HSE06 on r2SCAN geometries run on non-crystalline In–Ga–Zn oxide with [In]:[Ga]:[Zn] = 2:1:1, O atom (bonded to 1 In and 2 Ga; 3.37 Å from the defect) at an O vacancy (charge 0; the missing O was bonded to 1 In and 2 Ga; nearest metals Ga at 1.6 Å, Ga at 1.6 Å, In at 2.1 Å, Zn at 3.2 Å and In at 3.2 Å) (remark: such values missed their lab check; a learned potential made the glass; the sign means little, as η is near 1) finished: ¹⁷O quadrupolar coupling constant C_Q = 5.25 MHz
binary-encounter-Bethe (BEB) theory on Hartree-Fock orbitals with an ωB97M-V threshold run on gaseous AgI, name: silver monoiodide (remark: not checked against measurements; its ionization threshold is unsure; Hartree-Fock's electronic state may differ from DFT's) finished: electron-impact ionization rate constant (Maxwellian EEDF, Te = 2 eV) = 1.1e-15 m³/s, electron-impact ionization rate constant (Maxwellian EEDF, Te = 3 eV) = 6.2e-15 m³/s, electron-impact ionization rate constant (Maxwellian EEDF, Te = 5 eV) = 2.9e-14 m³/s, electron-impact ionization rate constant (Maxwellian EEDF, Te = 10 eV) = 1.1e-13 m³/s